crystal	space group	case	method	result
hexagonal InCuY	No. 189	-	optB88-vdW	electronic density of states near the Fermi level (within about 0.4 eV) 0.532 states/eV per atom
Co3Hf2Ge	-	(10-10) surface slab, about 9 Å thick (on the ordered crystal's own axes)	PBEsol	a-axis lattice constant 4.964 Å; lattice constant b 7.618 Å; ⟨d_NN⟩ 2.481 Å; geometric thickness (center to center of the outermost atoms) 7.276 Å